| formula | symmetry | functional | result |
|---|---|---|---|
| Cs3GeCl7 | P4/mbm, #127 | r2SCAN+rVV10 | electron density of states mass 2.7 m_e; effective density of conduction states at 300 K 1.1e+20 per cm³; distance to the next conduction band 0.00 eV; hole mass 4.2 m_e; hole density of states mass 20 m_e; effective density of valence states at 300 K 2.3e+21 per cm³ |
| Cu2VO7P | Cm, #8 | r2SCAN+U | mean spins with what they induce (Cu) 1 μB |
| RhPt4Cu5 | P-1 | r2SCAN | states at Fermi level with spin-orbit coupling 0.65 per eV per atom; cohesive energy with spin-orbit coupling 4.64 eV/atom |
| Sr3O5C | I4/mcm, #140 | r2SCAN | distance to the next valence band 0.07 eV |
| Cs3KI4 | Cmmm | r2SCAN+rVV10 | distance to the next valence band 0.00 eV |
| FeTiP2O8 | P21/m, #11 | r2SCAN+U | electrons per atom (filled shells, Fe 3d) 6.2; band centre from the valence band top (filled shells, Fe 3d) -3.17 eV; electrons per atom (filled shells, Ti 3d) 1.9; band centre from the valence band top (filled shells, Ti 3d) -5.41 eV; electrons per atom (filled shells, P 3p) 1.0; band centre from the valence band top (filled shells, P 3p) -7.00 eV |
| C18H18O6Zn | C2, #5 | r2SCAN+rVV10 | bulk over shear modulus 2.23; longitudinal sound speed 3.82 km/s; transverse sound speed 2.02 km/s; mean sound speed 2.26 km/s; Debye temperature 322 K; minimum lattice thermal conductivity 1.0 W/(m K) |
| YLiCsBr5 | C2/c, #15 | r2SCAN+rVV10 | electrons per atom (filled shells, Cs 5p) 6.0; band centre from the valence band top (filled shells, Cs 5p) -6.12 eV; electrons per atom (filled shells, Y 4d) 1.7; electrons per atom (filled shells, Br 4p) 5.5; band centre from the valence band top (filled shells, Br 4p) -1.01 eV |